DFT results

HSE06 predicts that the (010) monoclinic Cu<sub>2</sub>SiSe<sub>3</sub> surface (space group Cc) (17.4 Å thick) has a calculated smallest direct gap of 1.618 eV.

r2SCAN gives a (110)-oriented film of CaSnO<sub>3</sub> (~12 Å thick, indexed on the ordered crystal's axes, outermost Ca replaced by Pb) a calculated smallest direct gap of 2.832 eV.